Simulation summary

Rh3Sn4 (C2/m), (100) surface, 18.8 Å film by HSE => work function φ 4.20 eV